Calculated properties

When O_i in amorphous InGaZnO4 generated with a cooling rate of 270 K/ps (at a site where it rests at charge 0 as a peroxide ion, with O bonded to Ga at 1.84 Å, Zn at 2.01 Å, and O bonded to In at 2.13 Å) is calculated with HISS (remark: a learned potential made the glass; not checked against measurements, and a related check on crystals missed; one site in one model), the (-2/0) defect level below the bottom of the conduction band is 1.42 eV and the (-2/0) defect level above the top of the valence band is 1.77 eV.